DFT results

[ωB97M-V//ωB97X-D3(BJ)] gaseous MgH(NiPr2), name: (diisopropylamido)hydridomagnesium (remark: not checked against measurements): vertical ionization energy = 7.28 eV, adiabatic ionization energy = 7.01 eV